DFT results

1. interstitial H near the interface of SiO2 on the polar faces of 4H-SiC, 1.0 Å into the 4H-SiC from interface 1, the Si face, (0001), of 4H-SiC against SiO2, bonded to 1 C + 1 Si at charge +1, bonded to 3 Si at charge -1: DFT (r2SCAN) (remark: one site in one model; its depth differs with its charge; the same calculation in HSE06 missed its lab check) transition level above valence band of 4H-SiC (+1/-1) 1.49 eV
2. near-interface C dangling bond with three Si back-bonds at Al$_2$O$_3$/4H-SiC(0001), 1.0 Å into the 4H-SiC from its (000$\bar{1}$) carbon-face interface with Al$_2$O$_3$ (interface 2): TASK (remark: one site in one model; one charge is only metastable; the same calculation in HSE06 failed its lab check) transition level above valence band of 4H-SiC (+1/0) -0.43 eV